DFT results

| Compound | Case | Theory | Result |
|---|---|---|---|
| RuCoSi$_{2}$ | (001) surface slab, thickness ≈ 9 Å, Pt substituted for the outermost Ru | PBEsol | vacuum work function 4.87 eV |
| Si$_{4}$H | 2D slab, Br substituted for the outermost H atoms | PBEsol | ⟨d$_{NN}$⟩ 2.302 Å; geometric thickness (center to center of the outermost atoms) 14.62 Å; substituent–host NN distance in the slab 2.229 Å |